{"compound": "CsPo", "space_group": "Pbam, No. 55", "system": "+2% isotropic strain within the (001) plane", "method": "HSE06", "longest distance from Po to its first shell of neighbours [Å]": 2.980, "strain normal to the (001) plane [%]": -0.716}
{"compound": "Ge4SPoTe2", "space_group": "Fmm2, No. 42", "system": "+2.4% isotropic strain within the (001) plane", "method": "HSE06", "longest distance from Po to its first shell of neighbours [Å]": 3.114, "strain normal to the (001) plane [%]": -1.605}